adsorbate-free Ru (0001) facet, adsorbed product of the step TiCl2* → TiCl* + Cl* (earlier: TiCl4 dissociates at its bond to Cl, then the fragment gives Cl to the face), adsorption density 0.99 nm⁻²
functional: r2SCAN on r2SCAN+rVV10 geometries
remark: the product may have lower forms
Φ (with adsorbate): 5.43 eV

(110) surface of molybdenum with a 2×1 superstructure of oxygen in threefold hollows at half-monolayer coverage, intact adsorbed thiophene, adsorption density 0.89 nm⁻²
functional: r2SCAN on r2SCAN+rVV10 geometries
Φ (with adsorbate): 4.36 eV